Computed values

We ran r²SCAN on Rh$_{9}$HfSc$_{2}$ (#123) and found that its permittivity at 633 nm (ε1) is -20 and its permittivity at 633 nm (ε2) is 23.
We ran r²SCAN on W$_{5}$As$_{4}$ (#87) and found that its permittivity at 633 nm (ε1) is 5.6 and its permittivity at 633 nm (ε2) is 24.
When Zn$_{2}$Ag$_{5}$Sr (#71) is calculated with r²SCAN, the permittivity at 633 nm (ε1) is -19 and the permittivity at 633 nm (ε2) is 8.4.
We ran r²SCAN on La8Y2Mg (C2/m) and found that its permittivity at 633 nm (ε1) is -11 and its permittivity at 633 nm (ε2) is 21.